Within DFT-LDA, a nanosheet of rhombohedral GeSb2S2Te2 (R3m) (1 layer) (remark: doubtful) is found to have an ionisation energy of 5.20 eV.
Within HSE, a nanosheet of HfSSe (remark: doubtful) is found to have an ionisation energy of 6.18 eV.
A nanosheet of monoclinic Hf2ZrSe6 (C2/m) (2 layers) was studied in PBE0@PBE, where its ionisation energy equals 6.22 eV.
monoclinic ordered Si1.5Ge0.5C (010) (Cc) (10.1 Å film) was studied in MS2, where its ionisation energy equals 4.96 eV.
A nanosheet of ScSbSeSTe was studied in DFT-LDA (remark: doubtful), where its ionisation energy equals 6.41 eV.
Within PBE+D3, wurtzite InSb (11-20) (11.7 Å film) is found to have an ionisation energy of 4.62 eV. When InSb (F-43m) is measured, the ionisation energy is 4.77 eV.
Within PBE+D3(BJ), a nanosheet of β-InSe (P63/mmc) (1 layer) is found to have an ionisation energy of 6.00 eV.
Within HSE03, a nanosheet of CdTiCl6 is found to have an ionisation energy of 8.58 eV.
Within HSE06@PBE, a sheet of Zr3Se2S4 (P-1) (2 layers) is found to have an ionisation energy of 6.62 eV.
A film, in (10-10) orientation, of ZnSe (about 10 Å thick) was studied in DFT-LDA, where its ionisation energy equals 6.12 eV.
Within r²SCAN, monoclinic SnPb2Mg3Se6 (010) (C2/m) (18.5 Å film) is found to have an ionisation energy of 4.10 eV.
Within rVV10, a nanosheet of 3R-MoSe2 (1 layer) is found to have an ionisation energy of 5.41 eV.
A nanosheet of 2H-SnS2 (5 layers) was studied in r2SCAN+D3(BJ), where its ionisation energy equals 6.89 eV. Measurements on SnS2 (P-3m1) find an ionisation energy of 6.44 eV (single crystal, 300 K, slight surface contamination, possible band bending, XPS).
Within HSE06@PBE, rhombohedral AgBiS2 (11-20) (R-3m) (8.0 Å film) is found to have an ionisation energy of 5.16 eV.
The (111) surface of diamond cubic Si (Fd-3m) (12.6 Å film, hydrogen-capped) was studied in HSEsol, where its ionisation energy equals 5.18 eV.
monoclinic Li3Al2GaO6 (010) (C2/m) (4.3 Å film) was studied in vdW-DF-C09, where its ionisation energy equals 5.50 eV.
quartz-type GeO2 (0001) (7.7 Å film) was studied in PBE+D3(BJ), where its ionisation energy equals 8.16 eV.
Within GGA-PBE, trigonal In2GaAsSb2 (11-20) (P3m1) (4.5 Å film) is found to have an ionisation energy of 4.93 eV.
Within r²SCAN, trigonal ordered In0.5Ga0.5P (11-20) (P3m1) (4.0 Å film) is found to have an ionisation energy of 5.90 eV.
Within GGA-PBE, tetragonal ordered Si0.5Ge0.5 (100) (I-4m2) (7.8 Å film, hydrogen-capped) is found to have an ionisation energy of 4.56 eV.
monoclinic ordered PbSe0.75Te0.25 (100) (C2/m) (21.4 Å film) was studied in GGA-PBEsol, where its ionisation energy equals 5.13 eV.
The (110) surface of vacancy-ordered double perovskite Cs2PbCl6 (Fm-3m) (3.8 Å film) was studied in HSE06@PBE, where its ionisation energy equals 8.17 eV.
Within HSE06@PBE, trigonal Al2BAs3 (11-20) (P3m1) (5.7 Å film) (remark: doubtful: the step to a band edge, which was taken from another method's bands, may not hold here) is found to have an ionisation energy of 4.96 eV.
A nanosheet of hexagonal ordered GaSe0.5S0.5 (P63mc) (1 layer) was studied in r2SCAN+rVV10 (remark: doubtful), where its ionisation energy equals 6.18 eV.
The (100) surface of SnHfO4 (Cmmm) (6.8 Å film) was studied in HSE06@PBE, where its ionisation energy equals 8.92 eV.
tetragonal ordered Hf0.5Zr0.5S2 (100) (I-4m2) (5.1 Å film) was studied in HSE06@PBE, where its ionisation energy equals 6.89 eV.
Within DFT-LDA, a nanosheet of monoclinic In3Ga3Se4Te2 (Cm) (2 layers) (remark: doubtful) is found to have an ionisation energy of 5.46 eV.
Within PBE0@PBE, trigonal YAlN2 (11-20) (P3m1) (8.6 Å film) is found to have an ionisation energy of 5.02 eV.
The (110) surface of thortveitite-type Mg2As2O7 (C2/m) (5.1 Å film) was studied in revTPSS (remark: doubtful: the cells may differ in a second way, such as a distortion that only some of them made, so their differences needn't come from the stated change), where its ionisation energy equals 7.69 eV.
A nanosheet of rhombohedral Bi2Se3 (2 layers) was studied in r2SCAN+D3(BJ), where its ionisation energy equals 5.87 eV.
Within r²SCAN, the (001) surface of rock-salt CaS (Fm-3m) (8.5 Å film) is found to have an ionisation energy of 5.03 eV.
orthorhombic Ga3As2Sb (010) (Imm2) (6.3 Å film) was studied in GGA-PBE, where its ionisation energy equals 4.59 eV.